compound; symmetry; theory; remark; ΔE_f [eV per atom]; experiment
Ge5SnSiC5; Pm; PET-OMat-S (machine-learned potential); -; 0.66; -
PbSnSe₂Te; No. 160; PET-OMat-S (machine-learned potential); doubtful: it includes the strain energy of another functional's geometry; -0.29; -
corundum-type diindium trisulfide; -; PET-MAD-S 1.6 (machine-learned potential); -; -0.77; In2S3 (I41/amd): formation enthalpy = -85 kcal/mol (298 K)
ordered K₀.₅Na₁.₅BaSnO₄; No. 1; DFT (PBEsol); -; -1.86; -
Y₂TaSbO₈; No. 3; DFT (PBE); -; -2.82; -
NiAs-type nickel bismuthide; -; MACE-MPA-0 (machine-learned potential); -; -0.04; formation enthalpy = -1.85 kcal/mol (298 K)
TaNb3; Fm-3m; MACE-MPA-0 (machine-learned potential); -; 0.00; -
2H-SiC; P63mc; r2SCAN+D4; doubtful: it includes the strain energy of another functional's geometry; -0.38; SiC (β, cubic, F-43m): formation enthalpy = -0.338 eV/atom (298 K)
ordered Hf₀.₅Zr₀.₅S₂; No. 12; r2SCAN+D3(BJ); -; -1.88; -
ordered W₀.₅Mo₀.₅Se₁.₇₅Te₀.₂₅; No. 6; MACE-MPA-0+D3(BJ) (machine-learned potential); -; -0.59; -
ordered Ta₀.₃₇₅Nb₀.₆₂₅; No. 47; DFT (r2SCAN); -; 0.00; -
RbKNb2O6; Amm2; DFT (r2SCAN); doubtful: it includes the strain energy of another functional's geometry; -2.78; -
ordered Ta₀.₅Nb₀.₅N; No. 44; MACE-MPA-0 (machine-learned potential); -; -1.09; -
Hf8C5; R-3m; DFT (r2SCAN); doubtful: it includes the strain energy of another functional's geometry; -0.91; -
Ta₂AsPO₁₀; No. 5; TPSS; doubtful: it includes the strain energy of another functional's geometry; -2.27; -
Mg₂AsI; No. 156; DFT-LDA; doubtful: it includes the strain energy of another functional's geometry; -0.89; -
BiSbSe₃; No. 160; r2SCAN+D3(BJ); -; -0.36; -
Zr2TiSnN4Cl4; Fmm2; PET-MAD-S 1.6+D3(BJ) (machine-learned potential); -; -1.60; -
Ga4Al2As5P; P1; MS2; doubtful: it includes the strain energy of another functional's geometry; -0.43; -
AlBN₂; No. 156; DFT (PBE); -; -0.89; -
Hf6CN5; C2/m; SCAN; doubtful: it includes the strain energy of another functional's geometry; -1.86; -
CaGaGeH; No. 156; LAK; doubtful: it includes the strain energy of another functional's geometry; -0.44; -
ordered ScSn₀.₅Ge₀.₅SbTe₄; No. 21; DFT (PBE); doubtful: it includes the strain energy of another functional's geometry; -0.42; -
ScAl₂In₃N₆; No. 12; PET-MAD-S 1.6 (machine-learned potential); -; -0.71; -